Simulation summary

We ran G0W0@ωB97X-D3(BJ)//ωB97X-D3(BJ) on gaseous TiCl2(NMe2)2 (name: dichlorobis(dimethylamido)titanium) (remark: not checked against measurements) and found that its BE of occupied level 7 (levels counted from the highest, degeneracies grouped) is 12.3 eV, its BE of occupied level 8 (levels counted from the highest, degeneracies grouped) is 12.3 eV, its BE of occupied level 9 (levels counted from the highest, degeneracies grouped) is 13.7 eV, its BE of occupied level 10 (levels counted from the highest, degeneracies grouped) is 14.4 eV, its BE of occupied level 11 (levels counted from the highest, degeneracies grouped) is 15.6 eV and its BE of occupied level 12 (levels counted from the highest, degeneracies grouped) is 15.9 eV.

We ran BEEF-vdW on rev-vdW-DF2 geometries on an ordered monolayer of the carboxylic acid C7H6O2 (R-COOH → RCOO* + H*, R = phenyl, H* on a surface anion) on uncovered (110) surface of TiO2 with the rutile structure (packing density 3.49 molecules/nm², 2 per supercell) (remark: this kind of calculation missed its lab check; sensitive to the slab's thickness; such changes were mostly too negative) and found that its work function change upon coating (vacuum level shift, no band bending) is -1.60 eV.

When the band of the umbrella of CH3 bonded to C (one mode per cell) at the reacting site after the step O-H* + ZnEt2 → O-ZnEt* + C2H6 on amorphous InGaZnO4 with 6.9 OH/nm² (1.2 nm² per periodic cell) is calculated with r²SCAN+rVV10 (remark: not checked against measurements; one small patch, and a learned potential made the glass; noisy force constants; the product may have lower forms), the out-of-plane IR intensity per cell is 2.3 km/mol.

When sulfur trapped by the aluminum vacancy in cubic AuAl2 (space group Fm-3m) (S adjacent to 4 Au and 6 Al, including the cost of creating the Al vacancy, relative to gas-phase S2 and pure aluminum) is calculated with DFT-r2SCAN (remark: not checked against measurements), the energy of solution ΔE_sol (ZPE not included) is 1.01 eV and the dissolution energy including zero-point vibrational energy is 1.02 eV.